Simulation summary

compound, symmetry, case, functional, remark, result
amorphous Ga-Zn oxide (Ga:Zn = 5:1), -, "Zn atom (bonded to 3 O and 1 H; to 4 O without the defect; 1.84 Å from the defect) at an O vacancy holding one H (charge +1; as H on metal; the missing O was bonded to 2 Ga and 2 Zn; nearest metals Ga at 1.9 Å, Zn at 2.0 Å, Zn at 2.3 Å, Ga at 2.4 Å and Ga at 3.2 Å)", r²SCAN, such values missed their lab check; a learned potential made the glass, C_Q(⁶⁷Zn) 38.7 MHz; electric-field-gradient (EFG) asymmetry η 0.49
non-crystalline SiO2 with 1 mol of OH per 6 mol of Si (simulation cell Si36O75H6), -, "reaction Si-O + HCl → Si-Cl + H-O of one molecule with one Si-O bond, at the bond with the lowest TS energy found", r2SCAN+rVV10, "barely checked against measurements; the glass is a bond-switching model; probably about 0.2 eV too low, to judge by coupled cluster on molecules; a higher saddle may lie on the way", reaction barrier measured from the molecule's most stable state beside the bond 1.06 eV
Si–O bond cleavage in Si(OH)3-OSiH3 (a cluster model of SiO2) by HF in aqueous solution, -, "microsolvated by 6 extra waters, 1 mol/L etchant, associative route", ωB97M-V/SMD//B3LYP-D4, this method missed its lab check, "complexation free energy at 25 °C (reactant complex minus separated reactants) 19.5 kJ/mol; relative Gibbs energy of TS1 (Si-F formation, 25 °C, separated reactants taken as zero) 56.1 kJ/mol; ΔG of the first intermediate (adduct) vs. separated reactants at 25 °C 38.6 kJ/mol; free energy of the hydrogen-transfer transition state TS2 with respect to the isolated reactants at 25 °C 39.1 kJ/mol; ΔG of the second intermediate vs. separated reactants (adduct, 25 °C) 38.8 kJ/mol; ΔG(separated reactants → product complex) at 25 °C 10.7 kJ/mol"
MgO(211) surface, Fm-3m, "optimized 1×1 slab, 15.4 Å thick, cut between layers with spacing d = 0.86 Å, Mg + O termination at both top and bottom", r²SCAN, may be a surface state, ionization energy from the highest occupied level 3.28 eV
amorphous SiO2 with 4.1 OH per nm², -, "reaction O-H* + Hf(NEtMe)4 → O-Hf(NEtMe)3* + HNEtMe (Hf(NEtMe)4 = tetrakis(ethylmethylamido)hafnium) at a full inhibitor layer of trimethoxy(propyl)silane (bound by Si(nPr)(OMe)3 + H* → SiC5H13O2* + CH4O; 2.8 per nm²), less one molecule per cell,, 1.45 nm² cell", HSE06-D3(BJ)//r2SCAN+rVV10, not checked against measurements; one patch of a glass that a learned potential made; the slab has a lower form, reaction energy from the separated reactants to the adsorbed products -1.36 eV; energy of the separated products relative to the separated reactants -0.69 eV
gas-phase dissociation HfH(NMe2)2 → HfH(NMe2) + NMe2, -, -, B2GP-PLYP-D3(BJ)//ωB97X-D3(BJ), not checked against measurements; the spin-orbit correction may lower a closed shell slightly too much, bond cleavage energy at 0 K 4.08 eV
bare (0001) face of alpha-phase Al2O3, -, "reaction Al(acac)* + Hacac(g) → Al(acac)2* + H* (on O) at a top Al atom (originally bonded to 3 O), periodic surface cell, 1.37 nm² in area", rev-vdW-DF2//r2SCAN+rVV10, not checked against measurements; a state may be metastable; crowded by its periodic images, reaction energy ΔE for taking up the ligand -2.28 eV
amorphous oxide of In and Zn in the atomic ratio 2:1, -, "In atom (bonded to 6 O; 2.19 Å from the defect) at an O vacancy (charge +2; the missing O was bonded to 3 In; nearest metals In at 2.2 Å, In at 2.4 Å, In at 2.6 Å, In at 3.2 Å and Zn at 3.3 Å)", HSE06 on r2SCAN geometries, "such values missed their lab check, which had only other elements; a learned potential made the glass", ¹¹⁵In quadrupolar coupling constant C_Q -161 MHz
organosilicate glass (SiCOH) with two methyl groups to three Si (modelled as Si27C18O45H54), -, "reaction Si-O + HCl → Si-Cl + H-O of one molecule with one Si-O bond, lowest found in a search over such bonds", r2SCAN+rVV10, this method missed its lab check on reaction energies; the glass is a bond-switching model, E(product) − E(empty glass) − E(free molecule) -0.25 eV
Bi at the coincidence interface of Cu(111) with Ti-terminated TiN(111), -, "most stable site, one solute atom per 0.66 nm², matched at 4:3 surface cells, rotated by 30°, TiN strained by -2.4% and -2.4%", r²SCAN, "an idealized interface, with no sites tried inside the TiN", shortest Bi-Cu distance from the solute 2.53 Å; shortest Bi-Ti distance from the solute 2.66 Å; Voronoi volume of the Bi solute 14.4 Å^3
gas-phase dissociation TiCl3(NHMe) → TiCl2(NHMe) + Cl, -, -, CCSD(T)//ωB97X-D3(BJ), not checked against measurements; some of this molecule's thresholds have a large triples correction, bond cleavage energy at 0 K 4.22 eV
Al3Sc, Pm-3m, V_{Al} center, r²SCAN, not checked against measurements, migration volume 3.5 Å^3; harmonic transition state theory (hTST) attempt frequency 6.3 THz; magnitude of the unstable-mode frequency at the saddle point 4.2 THz